amorphous HfO2 with 6.7 OH per nm², reaction O-[C6H12BO2]* + HfCl4 → O-HfCl3* + [C6H12BO2]Cl at a full inhibitor layer of pinacolborane (bound by HBpin + H* → BC6H12O2* + H2; 3.3 per nm²), 1.19 nm² cell
functional: ωB97M-V//r2SCAN+rVV10
remark: not checked against measurements; a surface atom is drawn up, over an unknown barrier; includes a rearrangement of the surface; one patch of a glass that a learned potential made; other bonds change too
reaction energy before product desorption, relative to the separated reactants: 0.04 eV
overall reaction energy, separated reactants to separated products: 0.15 eV

bare TiN(100), reaction 2 CH3SO3* → C2H6SO3* + SO3* at a full inhibitor layer of methanesulfonic acid (bound by MeSO3H → CH3SO3* + ½ H2; 5.6 per nm²), 1.78 nm² cell
functional: r2SCAN+rVV10
remark: this method missed its lab check on layers' densities and losses; other bonds change too; the products may lie far above their lowest places
energy of reaction to the adsorbed products: 2.35 eV

clean (111) facet of Cu, reaction Ru(EtCp)2 → Ru(EtCp)* + EtCp* (Ru(EtCp)2 = bis(ethylcyclopentadienyl)ruthenium) at a full inhibitor layer of 1-hexene (bound by BuCHCH2 → C6H11* + ½ H2; 2.7 per nm²), less one molecule per cell,, slab cell with a surface area of 1.48 nm²
functional: r2SCAN+rVV10
remark: not checked against measurements; the inhibitors move aside, over an unknown barrier
reaction energy before product desorption, relative to the separated reactants: 0.49 eV

clean (110) facet of W, reaction [C2H3O2]* + WF6 → F* + [C2H3O2]WF5* at a full inhibitor layer of acetic acid (bound by AcOH → C2H3O2* + ½ H2; 7.4 per nm²), less one molecule per cell,, slab cell with a surface area of 1.48 nm²
functional: rev-vdW-DF2//r2SCAN+rVV10
remark: not checked against measurements
reaction energy before product desorption, relative to the separated reactants: 0.26 eV

amorphous SiO2 with 4.1×10¹⁴ OH/cm², reaction Mo(CO)6 → Mo(CO)5* + CO at a full inhibitor layer of (dimethylamino)dimethyl(octyl)silane (bound by SiMe2(nOct)(NMe2) + H* → SiC10H23* + C2H7N; 2.8 per nm²), slab cell with a surface area of 1.45 nm²
functional: rev-vdW-DF2//r2SCAN+rVV10
remark: not checked against measurements; one patch of a glass that a learned potential made; the slab has a lower form
reaction energy before product desorption, relative to the separated reactants: 2.54 eV

OH-terminated a-MoO3 (4.1 OH/nm²) as a model for molybdenum native oxide, reaction [C6H6N]* + Ru(tmm)(CO)3 → [C6H6N]Ru(tmm)(CO)2* + CO (Ru(tmm)(CO)3 = tricarbonyl(trimethylenemethane)ruthenium) at a full inhibitor layer of aniline (bound by aniline + OH* → C6H6N* + H2O; 2.7 per nm²), less one molecule per cell,, slab cell with a surface area of 1.46 nm²
functional: optB88-vdW//r2SCAN+rVV10
remark: not checked against measurements; one patch of a glass that a learned potential made
reaction energy before product desorption, relative to the separated reactants: 0.44 eV
overall reaction energy, separated reactants to separated products: 0.75 eV

bare Ru(0001), reaction C6H9* + H2O → BuCCH + OH* at a full inhibitor layer of 1-hexyne (bound by BuCCH → C6H9* + ½ H2; 6.3 per nm²), 1.57 nm² cell
functional: optB88-vdW//r2SCAN+rVV10
remark: r2SCAN+rVV10 missed its lab check on layers' densities and losses; other bonds change too
reaction energy before product desorption, relative to the separated reactants: 0.43 eV
overall reaction energy, separated reactants to separated products: 2.17 eV
by-product desorption energy: 1.75 eV